Relaxed structures from a DFT study of H2 adsorbed on Ni-terminated δ-Ni2Si(100) (axes b < a < c) precovered with 5.7 SiCl per nm²

They can include metastable forms and reference structures, such as a clean host or a free molecule. Learned potentials proposed many of the starting structures, and made any amorphous part.

A slab (Cl6H2Ni48Si30), relaxed in rev-vdW-DF2 with the first 32 atoms held:
86
Lattice="10.2355 0 0 -0.551 10.2207 0 0 0 25" pbc="T T F"
Ni 0.311 1.679 6
Ni 7.85 4.234 6
Ni 5.154 6.789 6
Ni 2.457 9.344 6
Ni 4.737 0.949 6.646
Ni 2.041 3.504 6.646
Ni 9.58 6.059 6.646
Ni 6.883 8.614 6.646
Si 9.008 0.055 6.872
Si 6.311 2.61 6.872
Si 3.615 5.165 6.872
Si 0.918 7.72 6.872
Si 2.542 1.332 7.232
Si -0.155 3.887 7.232
Si 7.384 6.443 7.232
Si 4.687 8.998 7.232
Ni 8.507 2.226 7.459
Ni 5.81 4.782 7.459
Ni 3.114 7.337 7.459
Ni 0.417 9.892 7.459
Ni 6.777 0.401 8.104
Ni 4.081 2.956 8.104
Ni 1.384 5.511 8.104
Ni 8.923 8.067 8.104
Ni 0.762 2.154 8.508
Ni 8.3 4.709 8.508
Ni 5.604 7.264 8.508
Ni 2.907 9.819 8.508
Ni 9.268 0.329 9.154
Ni 6.571 2.884 9.154
Ni 3.874 5.439 9.154
Ni 1.178 7.994 9.154
Si 4.986 1.225 9.315
Si 2.292 3.778 9.314
Si 9.852 6.337 9.347
Si 7.153 8.879 9.267
Si 8.753 2.514 9.718
Si 6.08 5.047 9.664
Si 3.375 7.567 9.773
Si 0.644 10.142 9.791
Ni 2.788 1.585 9.938
Ni 0.088 4.146 9.95
Ni 7.632 6.688 9.934
Ni 4.945 9.267 9.88
Ni 7.294 0.866 10.604
Ni 4.501 3.54 10.593
Ni 1.822 6.001 10.632
Ni 9.352 8.482 10.583
Ni 0.201 1.712 11.116
Ni 7.743 4.218 11.137
Ni 5.184 6.589 11.09
Ni 2.459 9.277 11.053
Ni 2.023 3.454 11.543
Ni 6.84 8.579 11.499
Ni 4.677 0.872 11.584
Ni 9.562 6.004 11.579
Si 6.224 2.579 11.732
Si 8.988 0.02 12.059
Si 4.592 8.91 12.104
Si 2.449 1.31 12.233
Si 3.527 5.055 12.194
Si 7.383 6.397 12.221
Si -0.147 3.827 12.255
Si 0.862 7.612 12.263
Ni 0.397 9.831 12.251
Ni 3.149 7.264 12.445
Ni 8.415 2.224 12.642
Ni 6.72 0.208 13.021
Ni 4.053 2.894 12.967
Ni 5.793 4.855 12.951
Ni 1.366 5.437 13
Ni 8.841 8.041 12.978
Si 7.706 4.004 13.816
Si 4.875 6.798 13.93
Si 6.659 8.406 13.879
Si 4.853 1.061 13.981
Si 7.267 1.689 14.592
H 1.063 5.065 14.578
H 1.65 5.657 14.608
Si 5.434 3.362 14.691
Cl 8.325 8.325 15.273
Cl 8.655 4.899 15.441
Cl 3.908 0.037 15.51
Cl 4.049 6.747 15.86
Cl 8 1.308 16.476
Cl 5.054 3.686 16.687

A slab (Cl6H2Ni48Si30), relaxed in rev-vdW-DF2 with the first 32 atoms held:
86
Lattice="10.2355 0 0 -0.551 10.2207 0 0 0 25" pbc="T T F"
Ni 0.311 1.679 6
Ni 7.85 4.234 6
Ni 5.154 6.789 6
Ni 2.457 9.344 6
Ni 4.737 0.949 6.646
Ni 2.041 3.504 6.646
Ni 9.58 6.059 6.646
Ni 6.883 8.614 6.646
Si 9.008 0.055 6.872
Si 6.311 2.61 6.872
Si 3.615 5.165 6.872
Si 0.918 7.72 6.872
Si 2.542 1.332 7.232
Si -0.155 3.887 7.232
Si 7.384 6.443 7.232
Si 4.687 8.998 7.232
Ni 8.507 2.226 7.459
Ni 5.81 4.782 7.459
Ni 3.114 7.337 7.459
Ni 0.417 9.892 7.459
Ni 6.777 0.401 8.104
Ni 4.081 2.956 8.104
Ni 1.384 5.511 8.104
Ni 8.923 8.067 8.104
Ni 0.762 2.154 8.508
Ni 8.3 4.709 8.508
Ni 5.604 7.264 8.508
Ni 2.907 9.819 8.508
Ni 9.268 0.329 9.154
Ni 6.571 2.884 9.154
Ni 3.874 5.439 9.154
Ni 1.178 7.994 9.154
Si 4.975 1.218 9.339
Si 2.295 3.773 9.328
Si 9.841 6.327 9.328
Si 7.138 8.871 9.31
Si 8.763 2.502 9.697
Si 6.079 5.053 9.713
Si 0.668 10.169 9.748
Si 3.354 7.572 9.802
Ni 4.929 9.252 9.93
Ni 2.793 1.59 9.981
Ni 0.085 4.141 9.952
Ni 7.633 6.706 9.961
Ni 4.511 3.506 10.543
Ni 9.422 8.508 10.546
Ni 7.217 0.881 10.557
Ni 1.799 5.94 10.573
Ni 7.862 4.201 11.039
Ni 0.258 1.729 11.059
Ni 5.21 6.682 11.111
Ni 2.406 9.363 11.07
Ni 4.7 0.867 11.626
Ni 2.03 3.482 11.562
Ni 9.574 6.032 11.566
Ni 6.86 8.587 11.579
Si 9.002 0.081 11.755
Si 6.265 2.572 11.766
Si 3.594 5.101 12.211
Ni 3.102 7.296 12.235
Si 0.883 7.651 12.173
Si 4.654 8.907 12.211
Si 2.447 1.312 12.305
Si -0.124 3.87 12.283
Si 7.398 6.381 12.27
Ni 0.35 9.872 12.448
Ni 5.883 4.701 12.599
Ni 8.454 2.31 12.688
Ni 4.037 2.902 12.903
Ni 8.904 8.021 12.947
Ni 6.743 0.334 13.03
Ni 1.401 5.495 12.973
Si 7.556 3.878 14.014
Si 7.128 8.772 14.035
Si 5.003 1.226 14.103
Si 9.569 9.64 14.455
Si 8.359 1.024 14.559
Si 5.329 3.565 14.624
H 1.122 5.214 14.573
H 1.724 5.798 14.559
Cl 8.607 5.024 15.401
Cl 3.982 0.182 15.57
Cl 6.136 7.832 15.582
Cl 4.57 4.493 16.304
Cl 0.122 9.037 16.275
Cl 7.897 1.483 16.538

A slab (Cl6H2Ni48Si30), relaxed in rev-vdW-DF2 with the first 32 atoms held:
86
Lattice="10.2355 0 0 -0.551 10.2207 0 0 0 25" pbc="T T F"
Ni 0.311 1.679 6
Ni 7.85 4.234 6
Ni 5.154 6.789 6
Ni 2.457 9.344 6
Ni 4.737 0.949 6.646
Ni 2.041 3.504 6.646
Ni 9.58 6.059 6.646
Ni 6.883 8.614 6.646
Si 9.008 0.055 6.872
Si 6.311 2.61 6.872
Si 3.615 5.165 6.872
Si 0.918 7.72 6.872
Si 2.542 1.332 7.232
Si -0.155 3.887 7.232
Si 7.384 6.443 7.232
Si 4.687 8.998 7.232
Ni 8.507 2.226 7.459
Ni 5.81 4.782 7.459
Ni 3.114 7.337 7.459
Ni 0.417 9.892 7.459
Ni 6.777 0.401 8.104
Ni 4.081 2.956 8.104
Ni 1.384 5.511 8.104
Ni 8.923 8.067 8.104
Ni 0.762 2.154 8.508
Ni 8.3 4.709 8.508
Ni 5.604 7.264 8.508
Ni 2.907 9.819 8.508
Ni 9.268 0.329 9.154
Ni 6.571 2.884 9.154
Ni 3.874 5.439 9.154
Ni 1.178 7.994 9.154
Si 4.984 1.221 9.285
Si 9.85 6.332 9.331
Si 7.152 8.88 9.275
Si 2.293 3.784 9.43
Si 8.742 2.53 9.703
Si 6.079 5.045 9.69
Si 3.365 7.577 9.776
Si 0.676 10.14 9.759
Ni 7.641 6.704 9.934
Ni 4.949 9.265 9.888
Ni 2.796 1.591 9.979
Ni 0.093 4.154 9.991
Ni 7.307 0.876 10.615
Ni 4.479 3.539 10.612
Ni 1.838 5.98 10.646
Ni 9.405 8.526 10.614
Ni 0.216 1.677 10.92
Ni 5.196 6.665 11.033
Ni 7.827 4.246 11.098
Ni 2.451 9.302 11.095
Ni 4.819 0.921 11.546
Ni 6.855 8.566 11.513
Ni 9.573 6.103 11.567
Ni 1.915 3.348 11.735
Si 6.317 2.682 11.787
Si 8.421 10.196 12.05
Si 4.619 8.951 12.13
Si 3.469 5.019 12.211
Si 7.39 6.366 12.243
Si 2.664 1.215 12.265
Si 9.953 3.999 12.31
Si 0.896 7.693 12.267
Ni 3.194 7.257 12.408
Ni 0.396 9.943 12.351
Ni 8.534 2.186 12.605
Ni 5.73 4.867 12.822
Ni 6.769 0.239 13.05
Ni 4.131 2.883 12.987
Ni 1.33 5.523 13.025
Ni 8.85 8.051 13.009
Si 0.477 1.797 13.31
Si 4.94 6.765 13.898
Si 6.667 8.435 13.91
Si 4.966 1.113 14.054
Si 7.407 1.903 14.544
Si 5.656 3.497 14.64
H 0.958 5.22 14.609
H 1.692 5.618 14.635
Cl 0.976 2.15 15.302
Cl 8.326 8.191 15.306
Cl 4.018 0.057 15.555
Cl 4.031 6.756 15.791
Cl 8.034 1.347 16.435
Cl 5.062 3.731 16.613

A slab (Cl6H2Ni48Si30), relaxed in rev-vdW-DF2 with the first 32 atoms held:
86
Lattice="10.2355 0 0 -0.551 10.2207 0 0 0 25" pbc="T T F"
Ni 0.311 1.679 6
Ni 7.85 4.234 6
Ni 5.154 6.789 6
Ni 2.457 9.344 6
Ni 4.737 0.949 6.646
Ni 2.041 3.504 6.646
Ni 9.58 6.059 6.646
Ni 6.883 8.614 6.646
Si 9.008 0.055 6.872
Si 6.311 2.61 6.872
Si 3.615 5.165 6.872
Si 0.918 7.72 6.872
Si 2.542 1.332 7.232
Si -0.155 3.887 7.232
Si 7.384 6.443 7.232
Si 4.687 8.998 7.232
Ni 8.507 2.226 7.459
Ni 5.81 4.782 7.459
Ni 3.114 7.337 7.459
Ni 0.417 9.892 7.459
Ni 6.777 0.401 8.104
Ni 4.081 2.956 8.104
Ni 1.384 5.511 8.104
Ni 8.923 8.067 8.104
Ni 0.762 2.154 8.508
Ni 8.3 4.709 8.508
Ni 5.604 7.264 8.508
Ni 2.907 9.819 8.508
Ni 9.268 0.329 9.154
Ni 6.571 2.884 9.154
Ni 3.874 5.439 9.154
Ni 1.178 7.994 9.154
Si 4.98 1.217 9.311
Si 2.295 3.78 9.328
Si 9.834 6.327 9.327
Si 7.139 8.866 9.339
Si 8.769 2.497 9.697
Si 6.073 5.047 9.748
Si 0.674 10.175 9.713
Si 3.336 7.59 9.802
Ni 4.928 9.253 9.93
Ni 2.792 1.595 9.961
Ni 0.086 4.141 9.951
Ni 7.628 6.707 9.98
Ni 4.495 3.479 10.546
Ni 9.448 8.527 10.543
Ni 7.233 0.866 10.557
Ni 1.79 5.949 10.573
Ni 0.278 1.689 11.039
Ni 7.904 4.183 11.059
Ni 5.175 6.739 11.07
Ni 2.347 9.395 11.111
Ni 4.712 0.924 11.579
Ni 2.014 3.496 11.566
Ni 9.559 6.048 11.561
Ni 6.804 8.573 11.626
Si 8.973 0.006 11.766
Si 6.338 2.605 11.756
Si 3.548 5.126 12.172
Ni 3.073 7.323 12.235
Si 0.856 7.696 12.211
Si 4.599 8.959 12.21
Si 2.481 1.343 12.269
Si -0.174 3.917 12.282
Si 7.369 6.346 12.305
Ni 5.794 4.714 12.448
Ni 0.333 9.96 12.599
Ni 8.594 2.178 12.688
Ni 4.037 2.934 12.947
Ni 8.872 8.019 12.904
Ni 6.713 0.363 13.03
Ni 1.366 5.527 12.972
Si 4.882 1.201 14.035
Si -0.027 1.367 14.013
Si 7.146 8.894 14.104
Si 5.617 3.687 14.455
Si 7.314 2.014 14.559
H 1.103 5.227 14.571
H 1.649 5.862 14.56
Si 9.462 9.347 14.624
Cl 1.06 2.48 15.399
Cl 3.996 0.161 15.581
Cl 6.158 7.819 15.571
Cl 4.969 4.441 16.274
Cl 0.191 8.642 16.307
Cl 7.796 1.581 16.539

A slab (Cl6H2Ni48Si30), relaxed in rev-vdW-DF2 with the first 32 atoms held:
86
Lattice="10.2355 0 0 -0.551 10.2207 0 0 0 25" pbc="T T F"
Ni 0.311 1.679 6
Ni 7.85 4.234 6
Ni 5.154 6.789 6
Ni 2.457 9.344 6
Ni 4.737 0.949 6.646
Ni 2.041 3.504 6.646
Ni 9.58 6.059 6.646
Ni 6.883 8.614 6.646
Si 9.008 0.055 6.872
Si 6.311 2.61 6.872
Si 3.615 5.165 6.872
Si 0.918 7.72 6.872
Si 2.542 1.332 7.232
Si -0.155 3.887 7.232
Si 7.384 6.443 7.232
Si 4.687 8.998 7.232
Ni 8.507 2.226 7.459
Ni 5.81 4.782 7.459
Ni 3.114 7.337 7.459
Ni 0.417 9.892 7.459
Ni 6.777 0.401 8.104
Ni 4.081 2.956 8.104
Ni 1.384 5.511 8.104
Ni 8.923 8.067 8.104
Ni 0.762 2.154 8.508
Ni 8.3 4.709 8.508
Ni 5.604 7.264 8.508
Ni 2.907 9.819 8.508
Ni 9.268 0.329 9.154
Ni 6.571 2.884 9.154
Ni 3.874 5.439 9.154
Ni 1.178 7.994 9.154
Si 4.99 1.215 9.327
Si 2.299 3.766 9.316
Si 9.829 6.322 9.326
Si 7.131 8.886 9.317
Si 3.371 7.594 9.732
Si 0.66 10.163 9.732
Si 8.746 2.481 9.769
Si 6.052 5.035 9.769
Ni 0.094 4.151 9.928
Ni 7.633 6.705 9.928
Ni 2.781 1.592 9.952
Ni 4.934 9.251 9.952
Ni 7.192 0.857 10.574
Ni 4.513 3.395 10.573
Ni 1.87 5.933 10.569
Ni 9.318 8.574 10.57
Ni 2.48 9.369 10.992
Ni 0.336 1.671 11.059
Ni 7.894 4.279 11.051
Ni 5.145 6.814 11.059
Ni 4.703 0.911 11.584
Ni 2.021 3.489 11.588
Ni 9.594 6.075 11.632
Ni 6.869 8.595 11.589
Si 0.944 7.748 11.676
Si 8.995 0.071 11.995
Si 6.298 2.596 12.005
Si 3.631 5.153 11.995
Si -0.187 3.849 12.207
Si 7.347 6.408 12.207
Si 2.49 1.269 12.257
Ni 8.481 2.221 12.302
Ni 5.806 4.756 12.3
Si 4.628 8.944 12.257
Ni 3.065 7.318 12.424
Ni 0.4 9.842 12.423
Ni 6.71 0.352 12.993
Ni 4.035 2.886 12.99
Ni 1.385 5.44 13.058
Ni 8.851 8.064 13.058
Si 5.028 1.257 14.091
Si 2.325 3.709 14.067
Si 9.835 6.328 14.066
Si 7.07 8.906 14.067
Si 2.072 7.192 14.436
Si 0.328 8.845 14.436
Cl 8.921 5.364 15.644
Cl 6.207 7.887 15.641
Cl 4.082 0.261 15.654
Cl 1.365 2.799 15.65
H 5.643 4.318 16.121
Cl 2.809 6.722 16.321
Cl -0.18 9.556 16.321
H 5.603 4.099 16.84

A slab (Cl6H2Ni48Si30), relaxed in rev-vdW-DF2 with the first 32 atoms held:
86
Lattice="10.2355 0 0 -0.551 10.2207 0 0 0 25" pbc="T T F"
Ni 0.311 1.679 6
Ni 7.85 4.234 6
Ni 5.154 6.789 6
Ni 2.457 9.344 6
Ni 4.737 0.949 6.646
Ni 2.041 3.504 6.646
Ni 9.58 6.059 6.646
Ni 6.883 8.614 6.646
Si 9.008 0.055 6.872
Si 6.311 2.61 6.872
Si 3.615 5.165 6.872
Si 0.918 7.72 6.872
Si 2.542 1.332 7.232
Si -0.155 3.887 7.232
Si 7.384 6.443 7.232
Si 4.687 8.998 7.232
Ni 8.507 2.226 7.459
Ni 5.81 4.782 7.459
Ni 3.114 7.337 7.459
Ni 0.417 9.892 7.459
Ni 6.777 0.401 8.104
Ni 4.081 2.956 8.104
Ni 1.384 5.511 8.104
Ni 8.923 8.067 8.104
Ni 0.762 2.154 8.508
Ni 8.3 4.709 8.508
Ni 5.604 7.264 8.508
Ni 2.907 9.819 8.508
Ni 9.268 0.329 9.154
Ni 6.571 2.884 9.154
Ni 3.874 5.439 9.154
Ni 1.178 7.994 9.154
Si 4.985 1.222 9.309
Si 2.297 3.774 9.327
Si 9.841 6.322 9.319
Si 7.133 8.88 9.324
Si 8.742 2.5 9.737
Si 6.066 5.052 9.709
Si 0.682 10.16 9.731
Si 3.356 7.58 9.778
Ni 0.079 4.144 9.946
Ni 7.636 6.711 9.921
Ni 4.932 9.253 9.923
Ni 2.806 1.605 9.957
Ni 7.166 0.895 10.565
Ni 4.556 3.481 10.644
Ni 1.802 5.944 10.574
Ni 9.41 8.487 10.566
Ni 0.326 1.703 10.997
Ni 7.81 4.232 11.068
Ni 5.2 6.748 11.069
Ni 2.442 9.368 11.059
Ni 4.721 0.928 11.58
Ni 2.005 3.472 11.581
Ni 9.546 6.028 11.591
Ni 6.877 8.611 11.627
Si 9.022 0.072 11.67
Si 6.291 2.624 11.983
Si 3.609 5.146 12.019
Si 0.926 7.697 11.993
Si 2.464 1.268 12.247
Si 10.019 3.822 12.248
Si 7.338 6.391 12.18
Si 4.643 8.948 12.199
Ni 3.103 7.302 12.279
Ni 8.476 2.175 12.411
Ni 0.355 9.86 12.423
Ni 5.796 4.763 12.624
Ni 3.976 2.868 13.027
Ni 1.337 5.431 13.001
Ni 6.689 0.397 13.052
Ni 8.903 7.983 13.05
Si 4.878 1.165 14.058
Si 2.263 3.762 14.091
Si 9.858 6.262 14.06
Si 7.119 8.877 14.052
H 5.649 4.528 14.246
H 6.21 5.16 14.179
Si 8.401 1.17 14.425
Si 9.59 9.734 14.435
Cl 3.989 0.094 15.583
Cl 1.282 2.74 15.618
Cl 8.886 5.347 15.643
Cl 6.2 7.907 15.63
Cl 7.87 1.897 16.302
Cl 0.056 9.251 16.332

A slab (Cl6H2Ni48Si30), relaxed in rev-vdW-DF2 with the first 32 atoms held:
86
Lattice="10.2355 0 0 -0.551 10.2207 0 0 0 27.5" pbc="T T F"
Ni 0.311 1.679 6
Ni 7.85 4.234 6
Ni 5.154 6.789 6
Ni 2.457 9.344 6
Ni 4.737 0.949 6.646
Ni 2.041 3.504 6.646
Ni 9.58 6.059 6.646
Ni 6.883 8.614 6.646
Si 9.008 0.055 6.872
Si 6.311 2.61 6.872
Si 3.615 5.165 6.872
Si 0.918 7.72 6.872
Si 2.542 1.332 7.232
Si -0.155 3.887 7.232
Si 7.384 6.443 7.232
Si 4.687 8.998 7.232
Ni 8.507 2.226 7.459
Ni 5.81 4.782 7.459
Ni 3.114 7.337 7.459
Ni 0.417 9.892 7.459
Ni 6.777 0.401 8.104
Ni 4.081 2.956 8.104
Ni 1.384 5.511 8.104
Ni 8.923 8.067 8.104
Ni 0.762 2.154 8.508
Ni 8.3 4.709 8.508
Ni 5.604 7.264 8.508
Ni 2.907 9.819 8.508
Ni 9.268 0.329 9.154
Ni 6.571 2.884 9.154
Ni 3.874 5.439 9.154
Ni 1.178 7.994 9.154
Si 4.986 1.211 9.329
Si 2.288 3.776 9.319
Si 9.832 6.325 9.328
Si 7.141 8.876 9.319
Si 8.764 2.483 9.732
Si 6.052 5.052 9.732
Si 3.352 7.591 9.771
Si 0.658 10.144 9.77
Ni 2.791 1.595 9.93
Ni 4.937 9.26 9.929
Ni 0.091 4.14 9.954
Ni 7.623 6.702 9.954
Ni 7.264 0.823 10.572
Ni 4.476 3.465 10.573
Ni 1.8 5.966 10.574
Ni 9.354 8.506 10.574
Ni 7.872 4.257 10.992
Ni 2.501 9.391 11.049
Ni 0.301 1.704 11.057
Ni 5.179 6.779 11.058
Ni 4.752 0.964 11.635
Ni 2.026 3.482 11.592
Ni 9.542 6.021 11.586
Ni 6.862 8.597 11.592
Si 6.337 2.637 11.678
Si 9.024 0.041 11.996
Si 3.6 5.18 11.999
Si 0.904 7.706 11.994
Si 2.504 1.297 12.21
Si 4.654 8.958 12.209
Si 10.02 3.832 12.26
Si 7.332 6.378 12.26
Ni 3.086 7.33 12.3
Ni 0.412 9.864 12.299
Ni 8.458 2.206 12.424
Ni 5.792 4.73 12.427
Ni 1.316 5.462 12.992
Ni 8.877 7.997 12.993
Ni 6.778 0.327 13.06
Ni 4.006 2.952 13.062
Si 4.991 1.214 14.066
Si 2.231 3.804 14.072
Si 9.874 6.37 14.093
Si 7.169 8.819 14.071
Si 7.465 2.077 14.437
Si 5.719 3.73 14.439
Cl 4.069 0.251 15.639
Cl 1.384 2.805 15.666
Cl 8.926 5.368 15.652
Cl 6.208 7.908 15.654
Cl 8.208 1.614 16.321
Cl 5.223 4.442 16.326
H 2.888 7.289 16.607
H 2.242 6.914 16.693

A slab (Cl6H2Ni48Si30), relaxed in rev-vdW-DF2 with the first 32 atoms held:
86
Lattice="10.2355 0 0 -0.551 10.2207 0 0 0 27.5" pbc="T T F"
Ni 0.311 1.679 6
Ni 7.85 4.234 6
Ni 5.154 6.789 6
Ni 2.457 9.344 6
Ni 4.737 0.949 6.646
Ni 2.041 3.504 6.646
Ni 9.58 6.059 6.646
Ni 6.883 8.614 6.646
Si 9.008 0.055 6.872
Si 6.311 2.61 6.872
Si 3.615 5.165 6.872
Si 0.918 7.72 6.872
Si 2.542 1.332 7.232
Si -0.155 3.887 7.232
Si 7.384 6.443 7.232
Si 4.687 8.998 7.232
Ni 8.507 2.226 7.459
Ni 5.81 4.782 7.459
Ni 3.114 7.337 7.459
Ni 0.417 9.892 7.459
Ni 6.777 0.401 8.104
Ni 4.081 2.956 8.104
Ni 1.384 5.511 8.104
Ni 8.923 8.067 8.104
Ni 0.762 2.154 8.508
Ni 8.3 4.709 8.508
Ni 5.604 7.264 8.508
Ni 2.907 9.819 8.508
Ni 9.268 0.329 9.154
Ni 6.571 2.884 9.154
Ni 3.874 5.439 9.154
Ni 1.178 7.994 9.154
Si 4.986 1.212 9.328
Si 2.288 3.776 9.319
Si 9.832 6.326 9.329
Si 7.141 8.876 9.317
Si 8.764 2.483 9.732
Si 6.053 5.052 9.732
Si 3.353 7.591 9.77
Si 0.658 10.144 9.77
Ni 2.791 1.595 9.928
Ni 4.936 9.261 9.927
Ni 0.092 4.14 9.953
Ni 7.623 6.702 9.953
Ni 7.262 0.822 10.57
Ni 4.475 3.464 10.57
Ni 1.799 5.966 10.573
Ni 9.355 8.505 10.573
Ni 7.874 4.259 10.991
Ni 2.502 9.392 11.049
Ni 0.302 1.704 11.057
Ni 5.18 6.781 11.057
Ni 4.752 0.964 11.634
Ni 2.026 3.484 11.591
Ni 9.544 6.021 11.588
Ni 6.863 8.598 11.59
Si 6.338 2.638 11.674
Si 9.025 0.042 11.995
Si 3.601 5.181 11.995
Si 0.905 7.706 11.999
Si 2.505 1.299 12.208
Si 4.655 8.959 12.207
Si 10.022 3.833 12.258
Si 7.332 6.38 12.258
Ni 3.088 7.331 12.298
Ni 0.413 9.866 12.298
Ni 8.459 2.207 12.421
Ni 5.793 4.732 12.422
Ni 1.318 5.463 12.993
Ni 8.877 7.998 12.992
Ni 6.78 0.329 13.058
Ni 4.009 2.955 13.059
Si 4.992 1.217 14.064
Si 2.231 3.801 14.071
Si 9.868 6.365 14.09
Si 7.164 8.815 14.067
Si 7.468 2.08 14.434
Si 5.723 3.734 14.435
Cl 4.079 0.255 15.642
Cl 8.911 5.358 15.64
Cl 6.191 7.898 15.64
Cl 1.378 2.795 15.657
Cl 8.208 1.615 16.318
Cl 5.221 4.444 16.322
H 3.05 4.831 18.671
H 2.617 4.867 19.283

A slab (Cl6Ni48Si30), relaxed in rev-vdW-DF2 with the first 32 atoms held:
84
Lattice="10.2355 0 0 -0.551 10.2207 0 0 0 25" pbc="T T F"
Ni 0.311 1.679 6
Ni 7.85 4.234 6
Ni 5.154 6.789 6
Ni 2.457 9.344 6
Ni 4.737 0.949 6.646
Ni 2.041 3.504 6.646
Ni 9.58 6.059 6.646
Ni 6.883 8.614 6.646
Si 9.008 0.055 6.872
Si 6.311 2.61 6.872
Si 3.615 5.165 6.872
Si 0.918 7.72 6.872
Si 2.542 1.332 7.232
Si -0.155 3.887 7.232
Si 7.384 6.443 7.232
Si 4.687 8.998 7.232
Ni 8.507 2.226 7.459
Ni 5.81 4.782 7.459
Ni 3.114 7.337 7.459
Ni 0.417 9.892 7.459
Ni 6.777 0.401 8.104
Ni 4.081 2.956 8.104
Ni 1.384 5.511 8.104
Ni 8.923 8.067 8.104
Ni 0.762 2.154 8.508
Ni 8.3 4.709 8.508
Ni 5.604 7.264 8.508
Ni 2.907 9.819 8.508
Ni 9.268 0.329 9.154
Ni 6.571 2.884 9.154
Ni 3.874 5.439 9.154
Ni 1.178 7.994 9.154
Si 4.985 1.221 9.316
Si 2.294 3.771 9.328
Si 9.838 6.321 9.316
Si 7.132 8.877 9.326
Si 8.75 2.497 9.732
Si 0.674 10.149 9.732
Si 6.049 5.036 9.77
Si 3.355 7.589 9.769
Ni 7.633 6.706 9.927
Ni 4.937 9.261 9.927
Ni 2.789 1.585 9.953
Ni 0.085 4.147 9.953
Ni 7.172 0.909 10.57
Ni 4.495 3.411 10.573
Ni 1.816 5.95 10.574
Ni 9.409 8.488 10.569
Ni 0.335 1.703 10.992
Ni 7.875 4.225 11.059
Ni 5.196 6.835 11.051
Ni 2.447 9.368 11.059
Ni 4.722 0.929 11.588
Ni 2.006 3.467 11.586
Ni 9.561 6.043 11.587
Ni 6.898 8.63 11.631
Si 9.035 0.083 11.675
Si 6.297 2.625 11.996
Si 3.601 5.151 12.004
Si 0.935 7.707 11.996
Si 7.351 6.404 12.206
Si 4.65 8.963 12.206
Si 2.481 1.277 12.257
Si -0.207 3.824 12.257
Ni 5.784 4.775 12.3
Ni 3.109 7.31 12.302
Ni 8.489 2.177 12.425
Ni 0.368 9.872 12.425
Ni 4.013 2.906 12.994
Ni 1.338 5.442 12.993
Ni 6.704 0.398 13.058
Ni 8.924 7.995 13.056
Si 4.919 1.236 14.065
Si 2.327 3.807 14.091
Si 9.859 6.261 14.065
Si 7.137 8.882 14.065
Si 8.414 1.179 14.438
Si 9.608 9.745 14.437
Cl 4.052 0.215 15.635
Cl 1.375 2.801 15.644
Cl 8.888 5.342 15.638
Cl 6.223 7.917 15.642
Cl 7.902 1.886 16.323
Cl 0.1 9.275 16.326
